First-principles data

At the DFT (r2SCAN) level, Ag2MnTeO6 (P-31c, No. 163) shows a magnetic moment per atom of 0.0 μB per atom.
At the DFT (r2SCAN) level, Na3TiSb2 (Ibam, No. 72) shows a magnetic moment per atom of 0.0 μB per atom.